1. D019 WCo3 (P63/mmc): HSEsol net magnetic moment 0.62 μB/atom
2. Sn2MnReO6 (#225), on the lattice of Pb2MnReO6: PBEsol (remark: doubtful) net magnetic moment 0.21 μB/atom
3. CoPt2Cu3 (#47), +1.5% biaxial strain in the (001) plane: LDA net magnetic moment 0.38 μB/atom
4. PdCo4 (#87): BEEF-vdW net magnetic moment 1.40 μB/atom
5. VReFe4 (#216): PBEsol net magnetic moment 0.57 μB/atom
6. Y3MnAl3Si2 (P-62m): MS2 net magnetic moment 0.26 μB/atom
7. Co2CrGaO6 (#146), +0.8% biaxial strain in the (0001) plane: PBEsol net magnetic moment 0.30 μB/atom
8. ErPdAs2 (#129), on the lattice of UPdAs2: PBEsol net magnetic moment 0.63 μB/atom
9. MnZrO3 (#161), +1.5% biaxial strain in the (0001) plane: HSE06 net magnetic moment 0.00 μB/atom
10. VAl2 (#139): LDA (remark: not the ground state) net magnetic moment 0.00 μB/atom
11. ZnLa2MnO6 (#148): r2SCAN+rVV10 net magnetic moment 0.30 μB/atom
12. NdOI (#129), on the lattice of NdOAt: HSE06+D3(BJ) net magnetic moment 1.00 μB/atom
13. VO2 (Pbcn): r2SCAN net magnetic moment 0.33 μB/atom
14. Ca3CrN3 (#63): r2SCAN net magnetic moment 0.14 μB/atom
15. RbFeO6I (#149), at 10 GPa: PBEsol net magnetic moment 0.22 μB/atom
16. CoNiCu9Al (#156): BLYP net magnetic moment 0.10 μB/atom
17. UCo2Ge2 (#139), +1.6% biaxial strain in the (001) plane: PBEsol net magnetic moment 0.56 μB/atom
18. Pt2CoNi9 (#123): AM05+SOC net magnetic moment 0.66 μB/atom
19. Fe2IrZn (Cmmm), spins parallel: LDA (VWN) net magnetic moment 1.17 μB/atom
20. ZrVSe4 (#10): optPBE-vdW net magnetic moment 0.18 μB/atom
21. FeNi5 (P4/mmm), +1% biaxial strain in the (001) plane: r2SCAN net magnetic moment 1.05 μB/atom
22. iron monoaluminide (#221), +1.6% biaxial strain in the (111) plane, other dimensions held: r2SCAN (remark: doubtful: the cell's symmetry or starting geometry may have kept it from a lower structure) net magnetic moment 1.11 μB/atom
23. MnCoZn2 (#139), at 3 GPa: LDA net magnetic moment 1.07 μB/atom
24. TiCoIrCu (#93), on the lattice of TiCoIrAl: r2SCAN+rVV10 (remark: doubtful) net magnetic moment 0.29 μB/atom